| compound | space group | system | functional | remark | result |
|---|---|---|---|---|---|
| amorphous InGaO_x (In/Ga = 3/1) | - | O atom (neighbours Ga at 1.94 Å (which has 6 O), In at 2.06 Å (6 O), In at 2.12 Å (6 O)), quenched, defect-free, sample ID 4 | LAK ΔSCF on r2SCAN geometries | not checked against measurements; a learned potential made the glass | core-electron binding energy shift ΔCEBE of O 1s from the O mean in the defect-free film -0.40 eV |
| amorphous InGaZnO4 of low density (4.75 g/cm³) | - | O atom (neighbours Ga at 1.83 Å (which has 4 O), Zn at 1.90 Å (4 O), Ga at 1.96 Å (3 O); 2.8 Å from the defect) at interstitial H (charge -1; as H on metal; nearest metals Ga at 1.5 Å, Ga at 3.6 Å, Ga at 3.6 Å and Zn at 3.9 Å) | HSE06 ΔSCF on r2SCAN geometries | not checked against measurements; a learned potential made the glass; usually not the lowest form at this charge; without the cell's charged background, about 0.2 eV higher per unit of positive charge | core-electron binding energy shift ΔCEBE of O 1s from the O mean in the defect-free film 0.71 eV |
| bare CoSi2(111), ending in a Si-Co-Si trilayer | - | O atom (in C3H5O; bonded to C, and to Si of the surface) of reacted EtCOOH (split into C3H5O (on Co and Si) and OH (on Si)), coverage 0.91 per nm² | RPBE ΔSCF on r2SCAN+rVV10 geometries | not checked against measurements; other products may be lower | core-level O 1s binding-energy shift (relative to O bonded to C in gaseous EtCOOH, after adding the adsorbate-free surface's work function) -1.21 eV |
| silanol-terminated SiO2 (α-cristobalite, (101) face) with 4.9 single ≡Si–OH sites per nm² | - | O atom (in C6H19AlHfN3O2; bonded to Al and Hf) of the adsorbed product of the step Al-O-H* + Hf(NMe2)4 → Al-O-Hf(NMe2)3* + HNMe2 (earlier: AlMe3 monomer binds at O-H and loses Me as CH4, then H2O replaces the grafted group's Me with OH, releasing CH4 (twice)), surface coverage 0.61 nm⁻² | PBEsol ΔSCF on r2SCAN+rVV10 geometries | not checked against measurements; the product may have lower forms | O 1s core-level shift with respect to O bound to 2 H atoms in gaseous H2O -3.84 eV |
| amorphous HfO2 sandwiched between two Ru(0001) electrodes | - | O atom (bonded to 3 Hf at 2.15 to 2.20 Å and 1 Ru at 2.17 Å; 2.2 Å into the amorphous HfO2 from the electrode's outer plane) in a stack | LAK ΔSCF on r2SCAN geometries | atoms' shifts narrowly missed their lab check; one small model of the interface; the stack has a lower, rebuilt form; the shift's zero is unsure by a few tenths of an eV | O 1s peak shift toward higher binding energy from the average position in a-HfO2 at 3 to 5.5 Å from the metal surface -0.10 eV |
| GaN(0001)–Al2O3 interface structure | - | O atom (bonded to 3 Al at 1.77 to 2.08 Å; 3.0 Å from the defect's centre; 3.4 Å into the amorphous Al2O3 from the interface at the Ga face (0001) of GaN) at an O vacancy (charge +2; 0.8 Å into the amorphous Al2O3 from the interface at the Ga face (0001) of GaN) in a stack | HSE06 ΔSCF | atoms' shifts narrowly missed their lab check; one small model of the interface; the glass has partly ordered; includes a wider rearrangement of the stack | ΔBE (O 1s, same atom, with defect minus without) 0.98 eV |
| amorphous In-Zn oxide (In:Zn = 1:3) | - | O atom (neighbours Zn at 1.94 Å (which has 4 O), Zn at 1.94 Å (3 O), Zn at 1.99 Å (4 O), In at 2.13 Å (5 O); 3.09 Å from the defect) at an O vacancy holding one H (charge -1; as H on metal; the missing O was bonded to 1 In and 3 Zn; nearest metals Zn at 1.5 Å, Zn at 1.8 Å, In at 2.0 Å, Zn at 2.5 Å and Zn at 3.1 Å) | r2SCAN ΔSCF | not checked against measurements; a learned potential made the glass; it may ionize in a larger cell; metals trap two of the electrons, and in HSE06 such forms are almost never as stable as charge +1; without the cell's charged background, about 0.2 eV higher per unit of positive charge | core-electron binding energy shift ΔCEBE of O 1s from the O mean in the defect-free film 0.77 eV |
| amorphous Al2O3 with a surface OH density of 7.2 nm⁻² | - | O atom (bonded to C, and to Al of the surface) of intact adsorbed hexafluoroacetylacetone (enol), surface coverage 0.90 nm⁻² | r2SCAN ΔSCF on r2SCAN+rVV10 geometries | not checked against measurements; one small patch, and a learned potential made the glass; the surface is metastable, as it has a lower form | core-level O 1s binding-energy shift (relative to O bonded to C in gaseous Hhfac) -1.20 eV; initial-state part of the O 1s shift (relative to O bonded to C in gaseous Hhfac) -0.31 eV; final-state (screening) part of the O 1s shift (relative to O bonded to C in gaseous Hhfac) -0.89 eV |
| amorphous In-Ga-Zn oxide (In:Ga:Zn = 5:1:3) | - | O atom (neighbours Zn at 1.89 Å (which has 3 O), In at 2.18 Å (5 O), In at 2.27 Å (5 O), In at 2.27 Å (5 O); 2.61 Å from the defect) at an O vacancy (charge +2; the missing O was bonded to 2 In and 2 Zn; nearest metals Zn at 2.3 Å, In at 2.6 Å, Zn at 2.8 Å, In at 2.8 Å and Ga at 3.1 Å) | HSE06 ΔSCF on r2SCAN geometries | not checked against measurements; a learned potential made the glass; includes a lasting rearrangement of the glass; without the cell's charged background, about 0.2 eV higher per unit of positive charge | core-electron binding energy shift ΔCEBE of O 1s from the O mean in the defect-free film 1.11 eV |
| Al0.25Ga0.75N(0001)–Al2O3 interface structure | - | O atom (bonded to 2 Al at 1.69 to 1.74 Å with an angle of 130°; 3.0 Å from the defect's centre; 1.2 Å into the amorphous Al2O3 from the interface at the N face (000-1) of Al0.25Ga0.75N) at an O vacancy (charge +2; 3.9 Å into the amorphous Al2O3 from the interface at the N face (000-1) of Al0.25Ga0.75N) in a stack | PBEsol ΔSCF on HSE06 geometries | atoms' shifts narrowly missed their lab check; one small model of the interface; the glass has partly ordered; includes a wider rearrangement of the stack; atoms move off their sites | ΔBE (O 1s, same atom, with defect minus without) -1.24 eV; contribution of initial-state effects to the oxygen 1s XPS shift compared with the same atom without the defect -1.05 eV; contribution of final-state screening to the oxygen 1s XPS shift compared with the same atom without the defect -0.19 eV |
| amorphous Al2O3 sandwiched between Mo(110) electrodes with 6.2 additional O atoms/nm² | - | O atom (bonded to 3 Al at 1.77 to 2.07 Å; 1.7 Å from the defect's centre; 3.1 Å into the amorphous Al2O3 from the electrode's outer plane) at an O vacancy (3.9 Å into the amorphous Al2O3 from the electrode's outer plane) in a stack | PBEsol ΔSCF on r2SCAN geometries | atoms' shifts narrowly missed their lab check; one small model of the interface; the stack has a lower, rebuilt form; includes a wider rearrangement of the stack; the shift's zero is unsure by a few tenths of an eV | O 1s XPS peak shift toward higher binding energy relative to the mean line of defect-free a-Al2O3 at 3–5.5 Å from the metal -0.12 eV; initial-state contribution to the O 1s core-level shift relative to the average line 3 to 5.5 Å from the metal in defect-free amorphous Al2O3 0.23 eV; O 1s final-state shift relative to the mean line of defect-free amorphous Al2O3 between 3 and 5.5 Å from the metal -0.35 eV |
| amorphous In-Ga-Zn-O (In:Ga:Zn = 2:1:1) | - | O atom (neighbours Ga at 1.86 Å (which has 4 O), Zn at 1.92 Å (4 O), In at 2.14 Å (6 O)), quenched, defect-free, sample ID 6 | r2SCAN ΔSCF | not checked against measurements; a learned potential made the glass | core-electron binding energy shift ΔCEBE of O 1s from the O mean in the defect-free film -0.07 eV |
| HfO2/SiO2/Si(001) stack with Al doping in the dielectric | - | O atom (bonded to 1 Al at 1.81 Å and 2 Hf at 1.99 to 2.16 Å; 0.8 Å into the amorphous HfO2 from the SiO2/HfO2 interface nearest the channel's lower face) in a stack | PBEsol ΔSCF on HSE06 geometries | atoms' shifts narrowly missed their lab check; one small model of the interface; a final state kept from drawing electrons into an empty level; includes this model's interface dipole | O 1s CLS (ref. mean BE inside a-SiO2 on the upper channel surface) -0.75 eV; initial-state component of the O 1s binding-energy shift, referenced to the average peak position inside the a-SiO2 on the channel's top surface 0.26 eV; O 1s BE shift due to final-state effects, relative to the average line inside the amorphous SiO2 layer on the upper side of the channel -1.01 eV |
| HfZrO4 (HZO) | Pc, #7 | V_O–C_O pair, polar orthorhombic phase, Hf and Zr in alternate (001) planes, charge -2, on the O site with 2 Hf at 2.13 to 2.25 Å and 2 Zr at 2.13 to 2.26 Å and the O site with 2 Hf at 2.12 to 2.24 Å and 2 Zr at 2.15 to 2.26 Å, atom: O with 1 Hf at 2.10 Å and 2 Zr at 2.12 Å, 2.9 Å from the defect | HSE06 ΔSCF on r2SCAN geometries | such values missed their lab check | O 1s binding energy shift with respect to the corresponding site in the pristine bulk -0.57 eV; O 1s core-level binding energy shift relative to the average over O sites in the perfect crystal -0.80 eV |
| clean Mo(110) | - | O atom (bonded to C, and to Mo of the surface) of intact adsorbed tricarbonyl(1,3-cyclohexadiene)ruthenium, surface coverage 0.89 nm⁻² | r2SCAN ΔSCF on r2SCAN+rVV10 geometries | not checked against measurements | core-level O 1s binding-energy shift (relative to O bonded to C in gaseous Ru(chd)(CO)3, after adding the adsorbate-free surface's work function) -3.84 eV; initial-state part of the O 1s shift (relative to O bonded to C in gaseous Ru(chd)(CO)3, after adding the adsorbate-free surface's work function) -0.72 eV; final-state (screening) part of the O 1s shift (relative to O bonded to C in gaseous Ru(chd)(CO)3, after adding the adsorbate-free surface's work function) -3.12 eV |
| bilayer of a-ZrO2 on top of a-Al2O3 | - | O atom (bonded to 1 Al at 1.88 Å and 2 Zr at 2.05 to 2.14 Å; 2.8 Å from the defect's centre; 1.7 Å into the amorphous ZrO2 from the interface) at an O vacancy (charge +2; 3.1 Å into the amorphous ZrO2 from the interface) in a stack | r2SCAN ΔSCF on HSE06 geometries | atoms' shifts narrowly missed their lab check; one small model of the interface; includes a wider rearrangement of the stack | O 1s core-level shift with respect to the mean binding energy in the interior of a-ZrO2 without the defect 1.20 eV |
| amorphous In-Ga-Zn-O (In:Ga:Zn = 10:1:1) | - | O atom (of a hydroxyl; neighbours In at 2.15 Å (which has 6 O), In at 2.27 Å (5 O), In at 2.48 Å (6 O); H at 0.969 Å; 0.97 Å from the defect) at interstitial H (charge -1; as a hydroxyl; nearest metals In at 2.6 Å, Ga at 2.7 Å, In at 2.7 Å, In at 2.7 Å and In at 2.8 Å) | LAK ΔSCF on r2SCAN geometries | a learned potential made the glass; it may ionize in a larger cell; metals trap two of the electrons, and in HSE06 such forms are almost never as stable as charge +1; without the cell's charged background, about 0.2 eV higher per unit of positive charge | core-electron binding energy shift ΔCEBE of O 1s from the O mean in the defect-free film 1.87 eV |
| amorphous Ga2O3 (a-Ga2O3) | - | O atom (neighbours Ga at 1.84 Å (which has 4 O), Ga at 1.89 Å (5 O), Ga at 2.13 Å (5 O); 2.47 Å from the defect) at an O vacancy holding one H (charge -1; as H on metal; the missing O was bonded to 3 Ga; nearest metals Ga at 1.3 Å, Ga at 1.6 Å, Ga at 2.6 Å, Ga at 3.5 Å and Ga at 3.5 Å) | r2SCAN ΔSCF | not checked against measurements; a learned potential made the glass; metals trap two of the electrons, and in HSE06 such forms are almost never as stable as charge +1; without the cell's charged background, about 0.2 eV higher per unit of positive charge | core-electron binding energy shift ΔCEBE of O 1s from the O mean in the defect-free film -1.07 eV |
| clean TiN(100) slab | - | O atom (bonded to H and C, and to Ti of the surface; donating an H bond to O) of intact adsorbed hexafluoroacetylacetone (enol), surface coverage 0.86 nm⁻² | RPBE ΔSCF on r2SCAN+rVV10 geometries | not checked against measurements; at best metastable, as a reacted form is lower | core-level O 1s binding-energy shift (relative to O bonded to H and C in gaseous Hhfac, after adding the adsorbate-free surface's work function) -4.25 eV |
| amorphous In-Ga-Zn-O (In:Ga:Zn = 3:2:1) | - | O atom (neighbours Ga at 1.83 Å (which has 4 O), In at 2.07 Å (5 O), In at 2.17 Å (6 O)), quenched, defect-free, sample ID 1 | LAK ΔSCF on r2SCAN geometries | not checked against measurements; a learned potential made the glass | core-electron binding energy shift ΔCEBE of O 1s from the O mean in the defect-free film 0.26 eV |
| amorphous In-Ga-Zn oxide (In:Ga:Zn = 5:1:6) | - | O atom (of a hydroxyl; neighbours Zn at 2.06 Å (which has 4 O), Zn at 2.11 Å (4 O), In at 2.25 Å (6 O); H at 1.001 Å; 1.0 Å from the defect) at interstitial H (charge +1; as a hydroxyl; nearest metals Zn at 2.4 Å, Zn at 2.5 Å, In at 2.5 Å, Zn at 2.5 Å and Ga at 2.6 Å) | r2SCAN ΔSCF | a learned potential made the glass; without the cell's charged background, about 0.2 eV higher per unit of positive charge | core-electron binding energy shift ΔCEBE of O 1s from the O mean in the defect-free film 1.33 eV |
| amorphous Al2O3 sandwiched between TiN(001) electrodes with 5.2 additional O atoms/nm² | - | O atom (bonded to 2 Al at 1.78 to 1.80 Å and 1 Ti at 2.03 Å; 3.0 Å from the defect's centre; 2.1 Å into the amorphous Al2O3 from the electrode's outer plane) at an N vacancy (in the electrode's outer plane) in a stack | LAK ΔSCF on r2SCAN geometries | atoms' shifts narrowly missed their lab check; one small model of the interface; the stack has a lower, rebuilt form; includes a wider rearrangement of the stack; atoms move off their sites; the shift's zero is unsure by a few tenths of an eV | O 1s XPS peak shift toward higher binding energy relative to the mean line of defect-free a-Al2O3 at 3–5.5 Å from the metal 0.44 eV |
| amorphous In-Ga-Zn-O (In:Ga:Zn = 4:2:3) | - | O atom (neighbours Ga at 1.89 Å (which has 5 O), Zn at 2.08 Å (5 O), In at 2.10 Å (6 O), In at 2.26 Å (6 O)), quenched, defect-free, sample ID 4 | r2SCAN ΔSCF | not checked against measurements; a learned potential made the glass | core-electron binding energy shift ΔCEBE of O 1s from the O mean in the defect-free film -0.43 eV |
| (-111)-oriented monoclinic HfO2 after surface hydroxylation (2.3 × 10¹⁴ terminal and 2.3 × 10¹⁴ bridging OH groups/cm²) | - | O atom (in C9H24HfN3O3; bonded to 2 O, and to Hf of the surface) of the adsorbed product of the step O-Hf(NEtMe)3* + O3 → O-Hf(NEtMe)2(NMeCHMe-OOOH)* (earlier: Hf(NEtMe)4 binds at O-H and loses NEtMe as HNEtMe), surface coverage 0.76 nm⁻² | HSE06 ΔSCF on r2SCAN+rVV10 geometries | not checked against measurements; the product may have lower forms; less sure, as electrons probably drifted into a level that the hole pulls down | core-level O 1s binding-energy shift (relative to O bonded to 2 O in gaseous O3) -6.84 eV |